## Na2Te (Fm-3m), neutral antisite Na on the Te sublattice (Na_Te), 24-site supercell
GGA-PBEsol results
calculated widest DOS gap near the Fermi level E_F: 0.640 eV
calculated highest occupied to lowest unoccupied eigenvalue gap: 0.000 eV

## Ti3PbO8 (Cmmm)
WC results
calculated widest DOS gap near the Fermi level E_F: 0.612 eV
calculated highest occupied to lowest unoccupied eigenvalue gap: 0.612 eV

## In2GaAlAs4 (I-4)
PBE+D3(BJ) results
calculated widest DOS gap near the Fermi level E_F: 0.312 eV
calculated highest occupied to lowest unoccupied eigenvalue gap: 0.312 eV

## ordered Sn0.5Ge0.5HfO3, Nb dopant on a Hf site (Nb_Hf) in a sheet, substituted fraction x = 1/6
GGA-PBEsol results
calculated widest DOS gap near the Fermi level E_F: 2.221 eV
calculated highest occupied to lowest unoccupied eigenvalue gap: 0.000 eV

## WS2, neutral W monovacancy (V_W) in a sheet, 36-site supercell
GGA-PBE results
calculated widest DOS gap near the Fermi level E_F: 0.678 eV
calculated highest occupied to lowest unoccupied eigenvalue gap: 0.257 eV

## Mn3Ca2O8 (C2/m)
GGA-PBEsol results
calculated widest DOS gap near the Fermi level E_F: 0.854 eV
calculated highest occupied to lowest unoccupied eigenvalue gap: 0.854 eV

## Cd3SSeTe (P3m1), neutral antisite Te on the Se sublattice (Te_Se) (site 2 of 2), 36-site supercell
HSEsol results
calculated widest DOS gap near the Fermi level E_F: 0.680 eV
calculated highest occupied to lowest unoccupied eigenvalue gap: 0.680 eV

## SnSrN2 (P4/nmm), Nb dopant on a Sn site (Nb_Sn), substituted fraction x = 1/8
GGA-PBEsol results
remark: doubtful: the moment doesn't fit the electron count, so bands are partly filled on this k-mesh
calculated widest DOS gap near the Fermi level E_F: 0.372 eV
calculated highest occupied to lowest unoccupied eigenvalue gap: 0.000 eV